Calculated properties

a free-standing (0001) film of 7 cation layers cut from wurtzite (P63mc) GaN (2×2 cell, with 3 × (OH⁻ added on the positive face and H⁺ added on the negative face), doped with 1 In for Ga per 35 Å² cell, dopants in the outermost cation layer at the polarization's negative face) was studied in one-shot HSE06 on r²SCAN+rVV10 orbitals and geometries (remark: the same calculation in r2SCAN+rVV10 missed its lab check), where its segregation energy from the film's middle (negative if favorable) equals 0.007 eV per In.